First-principles data

CuMgP (F-43m) by DFT-r2SCAN => average atomic basin volume of magnesium from Bader analysis 5.7 Å3, average atomic basin volume of copper from Bader analysis 15.9 Å3, average atomic basin volume of phosphorus from Bader analysis 27.1 Å3
AgScZn4 (P6/mmm) by DFT-r2SCAN => reflectivity at 450 nm 52 %, reflectivity at 550 nm 54 %, reflectivity at 633 nm 59 %, reflectivity at 650 nm 60 %
C2GaSiTi4 (P-6m2) by DFT-r2SCAN => Ga-site Vzz -15.4 ×10²¹ V/m², Ga quadrupolar asymmetry parameter ηQ 0.00, magnitude of e²qQ/h at the Ga site 63.8 MHz, position of the highest-frequency peak in the gallium NQR spectrum 31.9 MHz, Si-site Vzz -8.76 ×10²¹ V/m², Si quadrupolar asymmetry parameter ηQ 0.00
CdGa4NiO8 (R3m) by r2SCAN+U => valence-band separation Ev1 − Ev2 within the VBM spin channel 0.00 eV